We ran rev-vdW-DF2//r2SCAN+rVV10 on H-terminated Si(100)-(2×1), one H per dimer atom, with 5.1 HCl per nm² adsorbed (1.18 nm² surface cell) (remark: a rebuilt layer, which a real surface needn't reach; r2SCAN+rVV10 missed its lab check on level shifts) and found that its shift of the vacuum level from the unmodified surface, relative to the potential deep in the slab is 0.55 eV. We ran RPBE//r2SCAN+rVV10 on hydroxyl-terminated monoclinic-phase HfO2(-111) carrying 2.3 singly coordinated and 2.3 bridging OH groups per nm², after 1.5 OH groups per nm² were each replaced by one Cl (1.31 nm² surface cell) and found that its shift of the vacuum level from the unmodified surface, relative to the potential deep in the slab is 0.11 eV. When HF-adsorbed α-cristobalite SiO2(101) (2.5 molecules/nm² on a surface already bearing 4.9 F/nm²) (1.63 nm² surface cell) is calculated with rev-vdW-DF2//r2SCAN+rVV10 (remark: a rebuilt layer, which a real surface needn't reach), the shift of the vacuum level from the unmodified surface, relative to the potential deep in the slab is 0.13 eV.